Computed values

When a Zn atom (bonded to 4 O; 3.34 Å from the defect) at an O vacancy holding one H (charge +1; as H on metal; the missing O was bonded to 1 Ga and 3 Zn; nearest metals Zn at 1.7 Å, Zn at 2.1 Å, Zn at 2.2 Å, Ga at 3.0 Å and Zn at 3.4 Å) in amorphous Ga-Zn-O with Ga:Zn = 1:5 is calculated with LAK on r²SCAN geometries (remark: such values missed their lab check; a learned potential made the glass; the sign means little, as η is near 1), the C_Q (e²qQ/h) of ⁶⁷Zn is 21.1 MHz. We ran LAK on r²SCAN geometries on a Zn atom (neighbours O at 1.95, 1.97 and 1.98 Å; H at 1.65 Å; nearest metal In at 2.87 Å; 1.64 Å from the defect) at interstitial H (charge -1; as H on metal; nearest metals Zn at 1.6 Å, In at 2.2 Å, Zn at 2.4 Å, Zn at 3.1 Å and In at 3.3 Å) in amorphous In-Zn-O with In:Zn = 1:2 (remark: such values missed their lab check; a learned potential made the glass; usually not the lowest form at this charge) and found that its C_Q (e²qQ/h) of ⁶⁷Zn is -12.8 MHz and its EFG asymmetry parameter η is 0.65.